DFT results

bare bixbyite Y2O3(111), surface Y atom (bonded to 5 O, and to O of the adsorbate; 0.8 Å below the adsorbate-free surface's top heavy atom) beside reacted acetylacetone (enol) (split into C5H7O2 (on Y) and H (on O)), coverage 0.52 per nm² by r2SCAN+rVV10 (remark: other products may be lower) => smallest bonded Y–O distance 2.20 Å, longest Y-O bond distance 2.41 Å, surface–adsorbate Y–O bond length 2.52 Å